At the GAM level, orthorhombic TiV3O8 [No. 71] (remark: doubtful: it includes the strain energy of another functional's geometry) shows a formation energy from the elements of -2.05 eV per atom.
At the PET-OMAD-S (machine-learned potential) level, a sheet of trigonal Zr2TiSe6 [No. 162] (1 monolayer) (remark: doubtful: it includes the strain energy of another functional's geometry) shows a formation energy from the elements of -1.24 eV per atom.
At the HSE06 level, tetragonal Ca2MgCu4 [No. 140] (remark: doubtful: it includes the strain energy of another functional's geometry) shows a formation energy from the elements of -0.04 eV per atom.
At the SevenNet-0 (machine-learned potential) level, hexagonal Ti2CuAl3 [No. 194] shows a formation energy from the elements of -0.42 eV per atom.
According to PET-OMat-S (machine-learned potential), FeCuAl [P4/nmm] has a formation energy from the elements of -0.23 eV per atom.
At the HSE06+D3(BJ) level, a sheet of MoVTe4 [Cm] (1 layer) (remark: doubtful: it includes the strain energy of another functional's geometry) shows a formation energy from the elements of -0.13 eV per atom.
According to r2SCAN+rVV10, rhombohedral Ti4Ir2Co [No. 166] has a formation energy from the elements of -0.66 eV per atom.
According to rev-vdW-DF2, rhombohedral Au3AgSn3 [No. 148] (remark: doubtful: it includes the strain energy of another functional's geometry) has a formation energy from the elements of -0.02 eV per atom.